DFT-PBEsol predicts that the (010) Na5InO4 surface [Pmmn] (11.4 Å film) has a surface energy of 0.72 J/m2.

SOGGA predicts that the (110) NiAs-type IrSn surface (10.4 Å film) has a work function of 4.40 eV.

DFT-PBEsol gives the (010) surface of Cd2ZnWO6 [P21/c] (8.2 Å film) an ionization potential of 6.23 eV.

DFT-PBEsol predicts that the neutral point defect V_Pd in Li2PdSb [F-43m] (32-atom cell) has a density of states within about 0.4 eV of the Fermi level of 0.321 states/eV per atom.

HISS gives the neutral point defect V_Se (site 2 of 2) in Pt3SSe2Te3 [Cm] (27-atom cell) a density of states within about 0.4 eV of the Fermi level of 0.184 states/eV per atom.

MS2 predicts that theta-Al2Cu [I4/mcm] has a density of states within about 0.4 eV of the Fermi level of 0.338 states/eV per atom.

HLE17 gives MgVO2 [I41/amd] a largest spin moment on one atom of 2.688 μB.

DFT-HSE06 predicts that the (100) Ag2SnS2Te surface [Cmc21] (6.1 Å film) has a mean distance to the nearest neighbour of 2.460 Å, a distance between the film's outermost nuclei of 4.188 Å and a shortest distance between two atoms of 2.383 Å.

r²SCAN+SOC gives the (10-11) Pt7Ag6 surface [R-3m] (4.5 Å film) a density of states within about 0.2 eV of the Fermi level of 0.808 states/eV per atom.

In the lab, Ag (Fm-3m) shows a band gap of 0 eV (a metal, no gap). HISS predicts that face-centered cubic metallic silver has a theoretical band gap of 0.00 eV.

DFT-r2SCAN gives the (010) surface of VNi2Ge [P21/m] (7.6 Å film) a surface energy of 1.89 J/m2.

r²SCAN+D3(BJ) gives As substituting for O (site 2 of 3) in Ruddlesden–Popper Sr3V2O7 [I4/mmm] (1 in 28) (remark: doubtful: the cells may be in different spin or electronic states, so their differences needn't come from the stated change) a density of states within about 0.4 eV of the Fermi level of 0.224 states/eV per atom.